Calculated properties

r2SCAN ΔSCF on r2SCAN+rVV10 geometries predicts that a surface Hf atom (bonded to 7 O; 1.5 Å below the adsorbate-free surface's top heavy atom) beside intact adsorbed O3 on hydroxylated monoclinic HfO2(-111), with 2.3 terminal OH and 2.3 bridging OH per nm² (coverage 0.76 per nm²) (remark: its lab check passed, but had no case like this; less sure for a transition metal in a compound) has a binding energy offset of the hafnium 4f7/2 photoemission peak from the substrate's own peak of 0.32 eV, a Hf 4f7/2 core-level shift excluding final-state screening, relative to the same line of the substrate of 0.20 eV and a final-state (screening) contribution to the Hf 4f7/2 binding energy shift from the substrate line of 0.12 eV.